Calculated properties

When adsorbed Ru cluster of size n = 6 on Ru(0001) (lowest-energy 3D or upright configuration) is calculated with r²SCAN+rVV10, the min. d(Ru–Ru), intracluster is 2.37 Å, the shortest adsorbate–Ru(surface) distance is 2.45 Å, the total Bader charge of the cluster is 0.03 e, the total Hirshfeld spin moment of the cluster is 0.7 Bohr magnetons and the adhesion energy relative to the free cluster frozen in its supported geometry (positive = bound) is 16.40 eV. We ran r²SCAN+rVV10 on a 3-atom Ru cluster on bare NiAl(110) (lowest flat-lying form) (remark: its magnetic state differs between methods) and found that its min. d(Ru–Ru), intracluster is 2.44 Å, its shortest adsorbate–Al(surface) distance is 2.42 Å, its total Bader charge of the cluster is -1.85 e, its total Hirshfeld spin moment of the cluster is 5.3 Bohr magnetons and its adhesion energy relative to the free cluster frozen in its supported geometry (positive = bound) is 8.60 eV. We ran r²SCAN+rVV10 on Ru_2/m-HfO2(-111) (clean surface) (lowest-energy flat-lying configuration) and found that its min. d(Ru–Ru), intracluster is 2.37 Å, its shortest adsorbate–O(surface) distance is 2.01 Å, its total Bader charge of the cluster is 0.19 e, its total Hirshfeld spin moment of the cluster is 2.0 Bohr magnetons and its adhesion energy relative to the free cluster frozen in its supported geometry (positive = bound) is 4.13 eV. When a cluster of 6 Ru atoms on the clean W termination of WC(0001) (lowest-energy 3D or upright configuration) is calculated with r²SCAN+rVV10, the min. d(Ru–Ru), intracluster is 2.42 Å, the shortest adsorbate–W(surface) distance is 2.49 Å, the total Bader charge of the cluster is -2.02 e, the total Hirshfeld spin moment of the cluster is 4.4 Bohr magnetons and the adhesion energy relative to the free cluster frozen in its supported geometry (positive = bound) is 19.59 eV. We ran r²SCAN+rVV10 on a cluster of 6 Ru atoms on the bare AlN(10-10) surface (lowest-energy 3D or upright configuration) (remark: the program warned about an electronic state) and found that its min. d(Ru–Ru), intracluster is 2.24 Å, its shortest adsorbate–N(surface) distance is 2.23 Å, its total Bader charge of the cluster is -0.50 e, its total Hirshfeld spin moment of the cluster is 0.1 Bohr magnetons and its adhesion energy relative to the free cluster frozen in its supported geometry (positive = bound) is 9.14 eV. We ran r²SCAN+rVV10 on a cluster of 3 Ru atoms on the bare TiC(100) surface (lowest-energy 3D or upright configuration) and found that its min. d(Ru–Ru), intracluster is 2.44 Å, its shortest adsorbate–C(surface) distance is 1.98 Å, its total Bader charge of the cluster is 0.20 e, its total Hirshfeld spin moment of the cluster is 3.0 Bohr magnetons and its adhesion energy relative to the free cluster frozen in its supported geometry (positive = bound) is 6.01 eV. We ran DFT-PBEsol on a 6-atom Ru cluster on bare RuAl(110) (lowest flat-lying form) and found that its min. d(Ru–Ru), intracluster is 2.35 Å, its shortest adsorbate–Ru(surface) distance is 2.42 Å, its total Bader charge of the cluster is -1.98 e, its total Hirshfeld spin moment of the cluster is 0.0 Bohr magnetons and its adhesion energy relative to the free cluster frozen in its supported geometry (positive = bound) is 18.85 eV. When a 3-atom Ru cluster on Si(100)-(2×1):F with one F on each dimer atom (lowest-energy isomer located, incl. any surface reaction) is calculated with r²SCAN+rVV10 (remark: an atom lies within the surface; it reacts with the surface, and a lower structure may well be missing), the min. d(Ru–Ru), intracluster is 2.83 Å, the shortest adsorbate–Si(surface) distance is 2.31 Å, the total Bader charge of the cluster is -2.52 e, the total Hirshfeld spin moment of the cluster is 0.0 Bohr magnetons and the adhesion energy relative to the free cluster frozen in its supported geometry (positive = bound) is 12.42 eV.